Simulation summary

r2SCAN+rVV10 run on CuLiTe₄Y₂ [P3m1] finished: cell volume per atom = 29.3 Å³/atom